DFT results

crystal & symmetry & system & functional & remark & result \\
\hline
trigonal Hg2AsBr & P3m1 & - & SevenNet-0 (machine-learned potential) & without LO-TO splitting & ω$_{max}$(Γ) 128 cm⁻¹ \\
Pb$_4$SnS$_3$Se$_2$ & I4mm & +1% uniaxial strain along [100], other dimensions held & r2SCAN & - & average nearest-neighbor distance 2.893 Å; smallest first-neighbour distance of tin 2.739 Å; maximum first-shell bond length around tin 3.274 Å \\